Computed values

According to sX-LDA, Be2LiNaAs2 (P-3m1, #164) has a calculated VBM–CBM gap of 1.8 eV. According to HSE06 hybrid DFT, the (010) surface of WTi2VC4 (C2/m) (7.5 Å film) has a calculated VBM–CBM gap of 0.0 eV. According to DFT (PBEsol), the (0001) surface of Fe3Si (P63/mmc) (4.1 Å film) has a calculated VBM–CBM gap of 0.0 eV. When bulk Fe3Si (Fm-3m) is measured, the band gap is 0 eV (metallic, no gap). According to HSE06 hybrid DFT, an Au4Pd3(0 1 0) slab (Immm, #71) (7.9 Å slab) has a calculated VBM–CBM gap of 0.0 eV. At the r2SCAN+D3(BJ) level, a sheet of Bi2PoSe2 (R3m, #160) (3 layers thick) shows a calculated VBM–CBM gap of 0.0 eV. At the HISS level, an AlGa2NAs2(0 1 0) slab (Cm, #8) (3.7 Å slab) shows a calculated VBM–CBM gap of 3.2 eV. According to r2SCAN+SOC, the (10-10) surface of NbMo6 (R-3) (3.4 Å film) has a calculated VBM–CBM gap of 0.0 eV. According to HISS, a RhInO3 perovskite(1 0 0) slab (8.1 Å slab) has a calculated VBM–CBM gap of 2.6 eV. According to HSE06 hybrid DFT, Ge2Bi2S5 (P-3m1, #164) has a calculated VBM–CBM gap of 1.0 eV. At the HSEsol level, the (010) surface of Mg3HfTi2N6 (C2/m) (9.2 Å film) shows a calculated VBM–CBM gap of 2.1 eV. According to HSE06 hybrid DFT, a Ni2IrSc4(0001) slab (R-3m, #166) (7.2 Å slab) has a calculated VBM–CBM gap of 0.0 eV. According to HISS, an AlPt2Ba2(11-20) slab (R-3m, #166) (8.7 Å slab) has a calculated VBM–CBM gap of 0.0 eV. According to DFT (PBEsol), NiRu4Si5 (C2/m, #12) has a calculated VBM–CBM gap of 0.0 eV. According to DFT-LDA, IrW (Cmmm, #65) has a calculated VBM–CBM gap of 0.0 eV. According to r2SCAN meta-GGA, the (101) surface of Hf4NiSi (P4/mcc) (4.0 Å film) has a calculated VBM–CBM gap of 0.0 eV. According to HSE06 hybrid DFT, Zr3HfN (Pm-3m, #221) has a calculated VBM–CBM gap of 0.0 eV.